According to HSE06, the Ti-Ni-Pt compound Ti₄NiPt in No. 123 (1/1 superlattice) has a mean density of states in a window of roughly ±0.4 eV centred on EF of 0.506 states/eV per atom.